orthorhombic Ba6Mn5O16 (Cmce) | r2SCAN+U | electron effective mass along a: 12 m_e | electron effective mass along [001]: 32 m_e
CsAcVS4 (P21/m) | r2SCAN+rVV10 | average Bader charge of Cs: 0.83 e | average Bader charge of Ac: 2.09 e | average Bader charge of V: 1.53 e | average Bader charge of S: -1.11 e
rhombohedral Sc4Cu2AuAl (R-3m) | DFT-r2SCAN | average Bader charge of Sc: 1.50 e | average Bader charge of Cu: -1.32 e | average Bader charge of Au: -2.21 e | average Bader charge of Al: -1.17 e
Rh6Al2B (Fm-3m) | DFT-r2SCAN | stiffness coefficient c11: 341 GPa | stiffness coefficient c12: 184 GPa | stiffness coefficient c44: 122 GPa
rhombohedral BaRhF6 (barium hexafluororhodate(IV)) (R-3) | r2SCAN with spin–orbit coupling | anisotropy constant K: -6.47 MJ/m³ | magnetocrystalline anisotropy (MCA): -5.1 meV per magnetic atom | spin magnetization μ₀M: 0.09 T
cubic Na15Sn4 (I-43d) | DFT-r2SCAN | B0: 16 GPa
wadeite-type K2HfSi3O9 | DFT-r2SCAN | formation enthalpy: -3.08 eV per atom
Ba6AsSe2Cl3 (C2/m) | r2SCAN+rVV10 | formation enthalpy: -2.24 eV per atom